First-principles data

formula	case	functional	remark	result
W(110) with a (2×1) overlayer of 0.5 ML O in threefold hollow sites	reaction MoCl5 → MoCl4* + Cl* at a full inhibitor layer of butanethiol (bound by BuSH → C4H9S* + ½ H2; 5.3 per nm²), 1.70 nm² cell	optB88-vdW//r2SCAN+rVV10	not checked against measurements; a product has no bond to the surface, and might desorb; includes a rearrangement of the surface; the inhibitors move aside, over an unknown barrier	reaction energy (from the separated reactants to the adsorbed products) -0.57 eV
OH/H₂O-terminated GaN(0001), with OH on 3/4 and H₂O on 1/4 of the topmost Ga atoms	reaction O-H* + MoO2Cl2 → O-MoOCl2(OH)*, 1.05 nm² cell	ωB97M-V//r2SCAN+rVV10	r2SCAN+rVV10 missed its lab check on barriers; includes a rearrangement of the surface; other bonds change too; the polar slab has an unscreened field; the slab has a lower form	activation barrier (from the adsorbed state) 0.88 eV
amorphous SiO2 with 4.1 OH per nm²	reaction O-H* + HfCp(NMe2)3 → O-Hf(C5H5)(NMe2)2* + HNMe2 (HfCp(NMe2)3 = (cyclopentadienyl)tris(dimethylamido)hafnium) at a full inhibitor layer of octylphosphonic acid (bound by OctPO3H2 + OH* → PC8H18O3* + H2O; 4.1 per nm²), less one molecule per cell,, 1.45 nm² cell	optB88-vdW//r2SCAN+rVV10	not checked against measurements; one patch of a glass that a learned potential made; the reference layer relaxed to a lower form; the slab has a lower form	reaction energy (from the separated reactants to the adsorbed products) 0.31 eV; reaction energy (from the separated reactants to the separated products) -0.15 eV
bare NiAl(110)	reaction Hf(NMe2)4 → C8H23HfN4* + H* (by C-H scission; Hf(NMe2)4 = tetrakis(dimethylamido)hafnium) at a full inhibitor layer of butanethiol (bound by BuSH → C4H9S* + ½ H2; 6.5 per nm²), less one molecule per cell,, 0.92 nm² cell, gas at 10 Pa	transition-state theory on r2SCAN+rVV10	not checked against measurements; a lower path may exist; a surface atom is drawn up, over an unknown barrier; from a constrained structure, not a true saddle; the final products' energy is unknown; the reference layer relaxed to a lower form; with estimated vibrations	log10 of the net rate per site in s⁻¹, ignoring competing reactions (150 °C) -53.1; log10 of the net rate per site in s⁻¹, ignoring competing reactions (250 °C) -44.3; log10 of the net rate per site in s⁻¹, ignoring competing reactions (350 °C) -38.2
bare (0001) face of ruthenium	reaction HfCp(NMe2)3 → C11H22HfN3* + H* (by C-H scission; HfCp(NMe2)3 = (cyclopentadienyl)tris(dimethylamido)hafnium) at a full inhibitor layer of benzenethiol (bound by PhSH → C6H5S* + ½ H2; 1.9 per nm²), 1.57 nm² cell	optB88-vdW//r2SCAN+rVV10	not checked against measurements; the inhibitors move aside, over an unknown barrier	transition-state energy (relative to the separated reactants) 0.27 eV; activation barrier (from the adsorbed state) 1.29 eV; shift of the transition-state energy by the inhibitor (inhibited less uninhibited surface, each at its best site) 2.44 eV; reaction energy (from the separated reactants to the adsorbed products) -0.35 eV
amorphous Ta2O5 with 4.7 OH per nm², carrying the product of Ru(PhEt)(Et-chd) → RuC8H12* + C8H10* (and then C8H10 leaves to the gas)	reaction Ru(Et-chd)* + H2 → RuH(Et-chd·H)*, 1.27 nm² cell, gas at 10 Pa	transition-state theory on r2SCAN+rVV10	not checked against measurements; a barrierless path may exist; a lower path may exist; includes a rearrangement of the surface; one patch of a glass that a learned potential made; the path runs on past a lower product; the precursor's own reaction is doubtful; the product can fall back, so it assumes a further step that takes 1 s; the slab has a lower form; with estimated vibrations	log10 of the net rate per site in s⁻¹, ignoring competing reactions (150 °C) -18.0; log10 of the net rate per site in s⁻¹, ignoring competing reactions (250 °C) -16.7; log10 of the net rate per site in s⁻¹, ignoring competing reactions (350 °C) -15.9; log10 of the net rate per site in s⁻¹, ignoring competing reactions (450 °C) -15.3
bare Pt(111) versus amorphous SiO2 with 4.1 OH per nm²	initial uptake of (2,4-dimethylpentadienyl)(ethylcyclopentadienyl)ruthenium with no inhibitor, precursor at 10 Pa	transition-state theory on optB88-vdW//r2SCAN+rVV10 (no better than guessing on published processes)	r2SCAN+rVV10 missed its lab check on sticking probabilities; first steps on ideal surfaces, not a film's selectivity; one patch of a glass that a learned potential made; the limits are for a further step that takes 1 s or no time; the slab has a lower form; this approach missed its lab check on selectivity; uptake on Pt(111) may be too high; uptake on SiO2 is rough	lower limit of log10 of the uptake rate on Pt(111) over that on SiO2 (150 °C) 0.0; upper limit of log10 of the uptake rate on Pt(111) over that on SiO2 (150 °C) 4.3
aminated m-HfO₂(001) with 3.8 bridging NH₂/nm² and 3.8 bridging OH/nm²	reaction N-H* + Ru(EtCp)2 → N-Ru(EtCp)* + EtCpH (Ru(EtCp)2 = bis(ethylcyclopentadienyl)ruthenium), 1.06 nm² cell	r2SCAN+rVV10	this method missed its lab check on barriers; crowded by its periodic images; the slab has a lower form	activation barrier (from the adsorbed state) 2.57 eV
amorphous Si₃N₄ film surface with NH₂ and NH site densities of 4.3 and 4.3 nm⁻², respectively	bis(ethylcyclopentadienyl)ruthenium adsorbed on a full inhibitor layer of (3-aminopropyl)triethoxysilane (bound by APTES → SiC9H22NO3* + H*; 1.7 per nm²), 1.16 nm² cell, gas at 10 Pa	transition-state theory on ωB97M-V//r2SCAN+rVV10	not checked against measurements; one patch of a glass that a learned potential made; the reference layer relaxed to a lower form; the slab has a lower form; with estimated vibrations	log10 of the equilibrium fractional coverage by the intact molecule, ignoring reactions (250 °C) -4.6
a-Al₂O₃ with 7.2 OH nm⁻², bearing O-Ru(C₅H₅)* from O-H* + RuCp2 → O-Ru(C₅H₅)* + CpH	reaction Ru(C5H5)* + H2 → RuH(C5H5)* + H* (with that H on an atom that held the fragment), 1.11 nm² cell, gas at 10 Pa	transition-state theory on r2SCAN+rVV10	not checked against measurements; a bond of the adsorbed molecule is much longer than in the gas; one patch of a glass that a learned potential made; the product can fall back, so it assumes a further step that takes 1 s; the slab has a lower form	log10 of the net rate per site in s⁻¹, ignoring competing reactions (150 °C) -14.1; log10 of the net rate per site in s⁻¹, ignoring competing reactions (250 °C) -13.4; log10 of the net rate per site in s⁻¹, ignoring competing reactions (350 °C) -13.0; log10 of the net rate per site in s⁻¹, ignoring competing reactions (450 °C) -12.7
TiN(100) (clean surface)	reaction RuCpEt(CO)2 → Ru(C5H5)(CO)2* + Et* (RuCpEt(CO)2 = dicarbonyl(cyclopentadienyl)(ethyl)ruthenium) at a full inhibitor layer of butanethiol (bound by BuSH → C4H9S* + ½ H2; 5.6 per nm²), less one molecule per cell,, 1.78 nm² cell	optB88-vdW//r2SCAN+rVV10	not checked against measurements; from a constrained structure, not a true saddle; the inhibitors move aside, over an unknown barrier; the reference layer relaxed to a lower form	transition-state energy (relative to the separated reactants) 3.33 eV; shift of the transition-state energy by the inhibitor (inhibited less uninhibited surface, each at its best site) 3.63 eV
clean CoSi₂(111) terminated by a Si-Co-Si trilayer	reaction MoCl5 → MoCl4* + Cl* at a full inhibitor layer of aniline (bound by aniline → C6H6N* + H*; 3.6 per nm²), 1.10 nm² cell	rev-vdW-DF2//r2SCAN+rVV10	not checked against measurements; an unconfirmed saddle; the adsorbed precursor is ionized, so this holds only at about one per cell	activation barrier (from the adsorbed state) 0.52 eV
H/Si(110) (1 H on each first-layer Si)	tricarbonyl(trimethylenemethane)ruthenium adsorbed, 1.25 nm² cell	rev-vdW-DF2//r2SCAN+rVV10	not checked against measurements	molecular adsorption energy (negative if bound) -0.35 eV
amorphous RuO₂ film on Ru(0001) bearing 3.8 OH/nm² (model of the native oxide on Ru)	reaction O-H* + MoO2Br2 → O-MoOBr2(OH)*, 1.57 nm² cell, gas at 10 Pa	transition-state theory on optB88-vdW//r2SCAN+rVV10	r2SCAN+rVV10 missed its lab check on sticking probabilities; a structure isn't fully relaxed; includes a change of the surface's moments; its electronic state is in doubt; one patch of a glass that a learned potential made; other bonds change too; the adsorbed molecule has a nearly broken bond; with estimated vibrations	log10 of the rate constant of the reaction from the adsorbed state in s⁻¹ (250 °C) 4.5
bare TaN(100), cubic phase, distorted	reaction Mo(PhEt)2 → C16H19Mo* + H* (by C-H scission, on the surface's metal atoms; Mo(PhEt)2 = bis(ethylbenzene)molybdenum), 1.54 nm² cell, gas at 10 Pa	transition-state theory on optB88-vdW//r2SCAN+rVV10	r2SCAN+rVV10 missed its lab check on sticking probabilities; a higher saddle may lie on the way; a structure isn't fully relaxed; its electronic state is in doubt; the adsorbed molecule has a nearly broken bond; the ideal slab's distortion is peculiar to this cell	Arrhenius activation energy of the reaction from the adsorbed state (250 °C) 0.43 eV; log10 of the rate constant of the reaction from the adsorbed state in s⁻¹ (250 °C) 9.7
bare Cu(100)	tricarbonyl(trimethylenemethane)ruthenium adsorbed, 1.01 nm² cell	transition-state theory on r2SCAN+rVV10	the adsorbed molecule has a nearly broken bond	Arrhenius activation energy of molecular desorption (250 °C) 2.08 eV; log10 of the prefactor of molecular desorption in s⁻¹ (250 °C) 17.4; log10 of the rate constant of molecular desorption in s⁻¹ (150 °C) -7.3; log10 of the rate constant of molecular desorption in s⁻¹ (250 °C) -2.6; log10 of the rate constant of molecular desorption in s⁻¹ (350 °C) 0.6; log10 of the rate constant of molecular desorption in s⁻¹ (450 °C) 2.9
bare (110) face of molybdenum	Si(NCO)4 adsorbed on a full inhibitor layer of aniline (bound by aniline → C6H6N* + ½ H2; 2.6 per nm²), less one molecule per cell,, 1.54 nm² cell	transition-state theory on optB88-vdW//r2SCAN+rVV10	not checked against measurements; with estimated vibrations	Arrhenius activation energy of molecular desorption (250 °C) 2.91 eV; log10 of the rate constant of molecular desorption in s⁻¹ (150 °C) -11.0; log10 of the rate constant of molecular desorption in s⁻¹ (250 °C) -4.3; log10 of the rate constant of molecular desorption in s⁻¹ (350 °C) 0.1
wurtzite CoO(0001) with 5.7 bridging OH per nm² (a model of cobalt's native oxide), carrying the product of Mo(CO)6 → Mo(CO)5* + CO	reaction Mo(CO)5* + H2 → Mo(CO)4(H2)* + CO, 1.40 nm² cell	rev-vdW-DF2//r2SCAN+rVV10	not checked against measurements; a lower path may exist; the ligand could probably leave far faster unaided; this method nearly closes the oxide's gap	activation barrier (from the adsorbed state) 0.50 eV; transition-state energy (relative to the separated reactants) 0.42 eV
native oxide of tungsten, modeled as amorphous WO₃ with 4.1 OH per nm²	MoCl5 adsorbed on a full inhibitor layer of ethanol (bound by EtOH + OH* → C2H5O* + H2O; 3.4 per nm²), 1.46 nm² cell	r2SCAN+rVV10	not checked against measurements; one patch of a glass that a learned potential made	molecular adsorption energy (negative if bound) -1.08 eV
Si0.5Ge0.5(100)-(2×1), with one Cl on each dimer atom	SiH3Cl adsorbed, 1.22 nm² cell	ωB97M-V//r2SCAN+rVV10	not checked against measurements; one random arrangement of the alloy	molecular adsorption energy (negative if bound) -0.23 eV
amorphous InGaZnO4 with 6.9 OH per nm²	reaction O-H* + Hf(MeCp)2Me(OMe) → O-Hf(MeCp)2Me* + MeOH (Hf(MeCp)2Me(OMe) = methoxo(methyl)bis(methylcyclopentadienyl)hafnium), 1.16 nm² cell	ωB97M-V//r2SCAN+rVV10	not checked against measurements; one patch of a glass that a learned potential made; the slab has a lower form	reaction energy (from the separated reactants to the adsorbed products) -1.98 eV; reaction energy (from the separated reactants to the separated products) -0.83 eV; desorption energy of the gaseous product 1.14 eV
amorphous MoO₃ with 4.1 OH/nm² (model of the native oxide on Mo)	reaction C4H10O3P* + H2O → BuPO3H2 + OH* at a full inhibitor layer of butylphosphonic acid (bound by BuPO3H2 + OH* → PC4H10O3* + H2O; 3.4 per nm²), 1.46 nm² cell	optB88-vdW//r2SCAN+rVV10	r2SCAN+rVV10 missed its lab check on layers' densities and losses; from a constrained structure, not a true saddle; one patch of a glass that a learned potential made	activation barrier (from the adsorbed state) 1.28 eV; transition-state energy (relative to the separated reactants) 0.81 eV